Formula  System  Method  Remark  Result
monoclinic β-Ga2O3 (C2/m) with 8.33% of the Ga atoms replaced by Hf (3.2×10²¹ cm⁻³)  periodically repeated neutral dopants, site with 6 O neighbors, r2SCAN lattice constants of the pristine host, no SOC  HSE06 on r²SCAN geometries  this method missed its lab check  calculated ΔE_g (undoped host, same electron density, jellium background) -0.297 eV; absorption-edge upshift ΔE (undoped host + jellium, same electron concentration n) 1.768 eV; electron effective mass from the plasma frequency (undoped host in jellium, same n) 0.539 m₀; unscreened plasma frequency of the undoped host with the same number of electrons in a jellium background 2.85 eV
Sb-substituted 4H-SiC (P63mc, dopant concentration 7.6×10²⁰ cm⁻³, 1.56% of Si positions)  periodically repeated neutral dopants, h site coordinated by 4 C, r2SCAN lattice constants of the pristine host, site symmetry 3m, no SOC  TASK on r²SCAN geometries  the same calculation in HSE06 missed its lab check; another form is close in energy, and other methods may prefer it  calculated ΔE_g (undoped host, same electron density, jellium background) -0.020 eV; electron effective mass from the plasma frequency (undoped host in jellium, same n) 0.407 m₀; unscreened plasma frequency of the undoped host with the same number of electrons in a jellium background 1.60 eV
As-doped SnO2 (P42/mnm, 4.17% of Sn sites substituted, 1.1×10²¹ cm⁻³)  neutral dopants in a periodic supercell, undoped r2SCAN lattice parameters, without SOC  DFT-r2SCAN  the same calculation in HSE06 missed its lab check  calculated ΔE_g (undoped host, same electron density, jellium background) -0.007 eV; absorption-edge upshift ΔE (undoped host + jellium, same electron concentration n) 1.483 eV; electron effective mass from the plasma frequency (undoped host in jellium, same n) 0.405 m₀; unscreened plasma frequency of the undoped host with the same number of electrons in a jellium background 1.98 eV
Cd-doped GaAs (F-43m, 8.1×10²⁰ cm⁻³, 3.7% of Ga sites substituted)  neutral dopants in a periodic supercell, undoped r2SCAN lattice parameters, without SOC  HSE06 on r²SCAN geometries  this method missed its lab check  calculated band-gap change ΔE_g for jellium hole doping of the pure host to the same carrier concentration -0.024 eV; increase in the optical gap ΔE_g,opt (undoped host, equal hole density in jellium) 0.465 eV; optical effective mass of the undoped host with the same number of holes in a jellium background 0.404 m₀; unscreened ħω_p (undoped host, same hole concentration in jellium) 1.67 eV
P-4m2 Si3Ge with 2.5×10²⁰ B atoms/cm³ occupying 2.08% of the Ge positions  neutral dopants arranged periodically in an ordered alloy, fixed undoped r2SCAN cell, without spin-orbit interaction  DFT-r2SCAN  the same calculation in HSE06 missed its lab check  calculated band-gap change ΔE_g for jellium hole doping of the pure host to the same carrier concentration 0.005 eV; optical effective mass of the undoped host with the same number of holes in a jellium background 0.317 m₀; unscreened ħω_p (undoped host, same hole concentration in jellium) 1.04 eV
Ga-doped SiGe (F-43m, 7.3×10²⁰ cm⁻³, 3.12% of Ge sites substituted)  neutral dopants arranged periodically in an ordered alloy, fixed undoped r2SCAN cell, without spin-orbit interaction  DFT-r2SCAN  the same calculation in HSE06 missed its lab check  calculated band-gap change ΔE_g for jellium hole doping of the pure host to the same carrier concentration 0.016 eV; optical effective mass of the undoped host with the same number of holes in a jellium background 0.318 m₀; unscreened ħω_p (undoped host, same hole concentration in jellium) 1.78 eV
InGaZnO4 (R3m) with F on 6.25% of the O sites (3.1×10²¹ cm⁻³)  crystal with Ga and Zn in separate layers, periodic array of neutral dopants, site beside 1 Ga and 3 Zn, at the undoped r2SCAN lattice, site symmetry 3m, no spin-orbit coupling  DFT-r2SCAN  the same calculation in HSE06 missed its lab check; another form is close in energy, and other methods may prefer it  calculated ΔE_g (undoped host, same electron density, jellium background) -0.003 eV; absorption-edge upshift ΔE (undoped host + jellium, same electron concentration n) 1.999 eV; electron effective mass from the plasma frequency (undoped host in jellium, same n) 0.656 m₀; unscreened plasma frequency of the undoped host with the same number of electrons in a jellium background 2.54 eV
InGaZnO4 in the R3m structure with 2.78% F occupancy of the O positions (dopant density 1.4×10²¹ cm⁻³)  crystal with Ga and Zn in separate layers, periodic array of neutral dopants, site beside 1 Ga and 3 Zn, at the undoped r2SCAN lattice, site symmetry m, no spin-orbit coupling  TASK on r²SCAN geometries  the same calculation in HSE06 missed its lab check; another form is close in energy, and other methods may prefer it  calculated ΔE_g (undoped host, same electron density, jellium background) -0.034 eV; absorption-edge upshift ΔE (undoped host + jellium, same electron concentration n) 1.243 eV; electron effective mass from the plasma frequency (undoped host in jellium, same n) 0.473 m₀; unscreened plasma frequency of the undoped host with the same number of electrons in a jellium background 1.99 eV
hexagonal MoTe2 (2H, P63/mmc) with 12.5% Nb occupancy of the Mo site (1.6×10²¹ Nb atoms/cm³)  layered bulk, neutral dopants in a periodic supercell, undoped r2SCAN+rVV10 lattice parameters, without SOC  LAK on r²SCAN+rVV10 geometries  the same calculation in HSE06 missed its lab check  calculated band-gap change ΔE_g for jellium hole doping of the pure host to the same carrier concentration -0.002 eV
GaN (hexagonal, P63mc) with 2.78% Sn occupancy on the Ga site (1.2×10²¹ cm⁻³)  neutral dopants in a periodic supercell, undoped r2SCAN lattice parameters, without SOC  TASK on r²SCAN geometries  the same calculation in HSE06 missed its lab check  calculated ΔE_g (undoped host, same electron density, jellium background) -0.045 eV; absorption-edge upshift ΔE (undoped host + jellium, same electron concentration n) 1.480 eV; electron effective mass from the plasma frequency (undoped host in jellium, same n) 0.444 m₀; unscreened plasma frequency of the undoped host with the same number of electrons in a jellium background 1.95 eV
3C-SiC (space group F-43m) with 0.926% of the C atoms replaced by Sb (4.5×10²⁰ cm⁻³)  neutral dopants in a periodic supercell, undoped r2SCAN lattice parameters, without SOC  DFT-r2SCAN  the same calculation in HSE06 missed its lab check  calculated ΔE_g (undoped host, same electron density, jellium background) -0.004 eV; electron effective mass from the plasma frequency (undoped host in jellium, same n) 0.326 m₀; unscreened plasma frequency of the undoped host with the same number of electrons in a jellium background 1.38 eV
3C-SiC crystal (F-43m) with 1.8×10²¹ antimony atoms per cubic centimeter incorporated on 3.7% of its carbon sites  neutral dopants in a periodic supercell, undoped r2SCAN lattice parameters, without SOC  LAK on r²SCAN geometries  the same calculation in HSE06 missed its lab check  calculated ΔE_g (undoped host, same electron density, jellium background) -0.060 eV; electron effective mass from the plasma frequency (undoped host in jellium, same n) 0.385 m₀; unscreened plasma frequency of the undoped host with the same number of electrons in a jellium background 2.53 eV
GaN (hexagonal, P63mc) with 2.78% S occupancy on the N site (1.2×10²¹ cm⁻³)  neutral dopants in a periodic supercell, undoped r2SCAN lattice parameters, without SOC  LAK on r²SCAN geometries  the same calculation in HSE06 missed its lab check  calculated ΔE_g (undoped host, same electron density, jellium background) -0.022 eV; absorption-edge upshift ΔE (undoped host + jellium, same electron concentration n) 1.471 eV; electron effective mass from the plasma frequency (undoped host in jellium, same n) 0.459 m₀; unscreened plasma frequency of the undoped host with the same number of electrons in a jellium background 1.91 eV
3C-SiC (space group F-43m) with 1.56% of the Si atoms replaced by P (7.6×10²⁰ cm⁻³)  neutral dopants in a periodic supercell, undoped r2SCAN lattice parameters, without SOC  LAK on r²SCAN geometries  the same calculation in HSE06 missed its lab check  calculated ΔE_g (undoped host, same electron density, jellium background) -0.025 eV; electron effective mass from the plasma frequency (undoped host in jellium, same n) 0.350 m₀; unscreened plasma frequency of the undoped host with the same number of electrons in a jellium background 1.72 eV
F-43m phase of SiGe with In-for-Ge substitution at 6.25% of the Ge positions (doping level 1.5×10²¹ cm⁻³)  neutral dopants arranged periodically in an ordered alloy, fixed undoped r2SCAN cell, without spin-orbit interaction  LAK on r²SCAN geometries  the same calculation in HSE06 missed its lab check  calculated band-gap change ΔE_g for jellium hole doping of the pure host to the same carrier concentration 0.030 eV; optical effective mass of the undoped host with the same number of holes in a jellium background 0.365 m₀; unscreened ħω_p (undoped host, same hole concentration in jellium) 2.35 eV
2H-WSe2 (P63/mmc) with Nb on 2% of the W sites (3.2×10²⁰ cm⁻³)  bulk layered crystal, periodic array of neutral dopants, at the undoped r2SCAN+rVV10 lattice, no spin-orbit coupling  TASK on r²SCAN+rVV10 geometries  the same calculation in HSE06 missed its lab check  calculated band-gap change ΔE_g for jellium hole doping of the pure host to the same carrier concentration 0.002 eV
2H-MoTe2 (P63/mmc) with Ta on 3.12% of the Mo sites (4.1×10²⁰ cm⁻³)  bulk layered crystal, periodic array of neutral dopants, at the undoped r2SCAN+rVV10 lattice, no spin-orbit coupling  TASK on r²SCAN+rVV10 geometries  the same calculation in HSE06 missed its lab check  calculated band-gap change ΔE_g for jellium hole doping of the pure host to the same carrier concentration 0.002 eV
3C-SiC crystal (F-43m) with 3.0×10²¹ aluminum atoms per cubic centimeter incorporated on 6.25% of its silicon sites  neutral dopants in a periodic supercell, undoped r2SCAN lattice parameters, without SOC  TASK on r²SCAN geometries  the same calculation in HSE06 missed its lab check  calculated band-gap change ΔE_g for jellium hole doping of the pure host to the same carrier concentration 0.082 eV; optical effective mass of the undoped host with the same number of holes in a jellium background 0.704 m₀; unscreened ħω_p (undoped host, same hole concentration in jellium) 2.43 eV
P-4m2 Si3Ge with 7.5×10²⁰ Bi atoms/cm³ occupying 6.25% of the Ge positions  neutral dopants arranged periodically in an ordered alloy, fixed undoped r2SCAN cell, without spin-orbit interaction  HSE06 on r²SCAN geometries  this method missed its lab check  calculated ΔE_g (undoped host, same electron density, jellium background) -0.038 eV
GaN (hexagonal, P63mc) with 2.78% Ge occupancy on the Ga site (1.2×10²¹ cm⁻³)  neutral dopants in a periodic supercell, undoped r2SCAN lattice parameters, without SOC  DFT-r2SCAN  the same calculation in HSE06 missed its lab check  calculated ΔE_g (undoped host, same electron density, jellium background) -0.023 eV; absorption-edge upshift ΔE (undoped host + jellium, same electron concentration n) 1.509 eV; electron effective mass from the plasma frequency (undoped host in jellium, same n) 0.462 m₀; unscreened plasma frequency of the undoped host with the same number of electrons in a jellium background 1.91 eV
heavily doped Si (Fd-3m) with Al substituting for 0.781% of the host atoms (3.9×10²⁰ cm⁻³)  neutral dopants in a periodic supercell, undoped r2SCAN lattice parameters, without SOC  LAK on r²SCAN geometries  the same calculation in HSE06 missed its lab check  calculated band-gap change ΔE_g for jellium hole doping of the pure host to the same carrier concentration 0.008 eV; optical effective mass of the undoped host with the same number of holes in a jellium background 0.361 m₀; unscreened ħω_p (undoped host, same hole concentration in jellium) 1.22 eV
N-substituted 4H-SiC (P63mc, dopant concentration 7.6×10²⁰ cm⁻³, 1.56% of C positions)  neutral dopants periodically arranged on quasi-cubic sites (4 Si neighbors, symmetry 3m), undoped lattice constants from r2SCAN, SOC omitted  DFT-r2SCAN  the same calculation in HSE06 missed its lab check; another form is close in energy, and other methods may prefer it  calculated ΔE_g (undoped host, same electron density, jellium background) -0.006 eV; electron effective mass from the plasma frequency (undoped host in jellium, same n) 0.420 m₀; unscreened plasma frequency of the undoped host with the same number of electrons in a jellium background 1.58 eV
InAs (F-43m) with Te on 3.7% of the As sites (6.6×10²⁰ cm⁻³)  periodic array of neutral dopants, at the undoped r2SCAN+rVV10 lattice, no spin-orbit coupling  DFT-r2SCAN  the same calculation in HSE06 missed its lab check  calculated ΔE_g (undoped host, same electron density, jellium background) -0.009 eV